DFT results

compound; space group; system; functional; remark; formation energy E_f [eV]
MgHfRh4Zn2; P4/mmm, #123; neutral vacancy on the hafnium sublattice (VHf), 32-atom cell, μi = μi(pure element); vdW-DF3-opt1; -; 5.23
SrScCuTe3; P21/m; neutral Te vacancy (4-fold site), 24-atom cell, from the pure elements; r2SCAN; -; 2.88
TaMo7; P4/mmm, #123; neutral vacancy on the molybdenum sublattice (VMo) (site 4 of 4), tantalum-rich, 32 atoms/cell; PET-MAD-S 1.6 (machine-learned potential); -; 2.81
Ba3Nb4O12; Im-3m; neutral Ba-on-Nb antisite, 38-atom cell, from the pure elements; HSE06; doubtful: it includes the strain energy of another functional's geometry; -0.21
SnGe11; P31m, #157; neutral antisite tin on the germanium sublattice (SnGe) (site 1 of 5), germanium-rich, 36 atoms/cell; MACE-MPA-0 (machine-learned potential); -; 0.05
Ta4B3Sn; P63/mmc; neutral B vacancy (site 1 of 2), 48-atom cell, from the pure elements; PET-OMat-S (machine-learned potential); -; 1.49
Co2NiCuAl4; Amm2, #38; neutral vacancy on the aluminum sublattice (VAl) (site 1 of 2), 32-atom cell, μi = μi(pure element); LDA; doubtful: it includes the strain energy of another functional's geometry; 1.81
TiCu2Al; P2/m, #10; neutral antisite aluminum on the copper sublattice (AlCu) (next to 4 Al, 6 Cu and 2 Ti), 36-atom cell, μi = μi(pure element); r²SCAN+rVV10; doubtful: it includes the strain energy of another functional's geometry; -0.61
La3Pd2CuIn3; P31m, #157; neutral vacancy on the indium sublattice (VIn), 27-atom cell, μi = μi(pure element); PBEsol; -; 1.95
BaYB12; Fm-3m, #225; neutral vacancy on the boron sublattice (VB), 56-atom cell, μi = μi(pure element); HSE06; doubtful: it includes the strain energy of another functional's geometry; 4.17
Hf5Sn4; P6_3/mcm, #193; neutral vacancy on the hafnium sublattice (VHf) (7-fold site), hafnium-rich, 36 atoms/cell; r2SCAN; -; 1.86
Ba8Sr2Ca; P-1, #2; neutral vacancy on the strontium sublattice (VSr), 33-atom cell, μi = μi(pure element); vdW-DF3-opt1; doubtful: it includes the strain energy of another functional's geometry; 1.18